{"compound": "bilayer of GaSe-type GaInS2 (S-Ga-In-S from the bottom) on HfSe2 with its upper layer shifted 5/6 of the cell's long diagonal from AbC CbbC stacking", "system": "stacking letters from the bottom up, uppercase anions and lowercase cations, common strained lattice, AbC AccA at a shift of 1/3", "method": "r2SCAN+rVV10", "remark": "not checked against measurements", "energy relative to AbC AccA stacking [meV per unit cell]": 49.11, "interlayer spacing between the facing atomic planes [Å]": 3.515, "electrostatic potential step (vacuum above minus below) [mV]": -316.1}
{"compound": "α-AlF3(01-12) decorated with a single added AlF3 unit", "system": "ligand transfer F* + Zn(CH3)2 → CH3* + ZnF(CH3), which hands CH3 to the added Al atom (originally bonded to 5 F), 1.92 nm^2 surface supercell", "method": "r2SCAN+rVV10", "remark": "not checked against measurements", "adsorption energy before reaction (negative if bound) [eV]": -1.07, "reaction energy (from the separated reactants to the separated products) [eV]": 0.69, "reaction energy (from the separated reactants to the adsorbed products, before desorption) [eV]": -0.88, "desorption energy of the gaseous product [eV]": 1.56}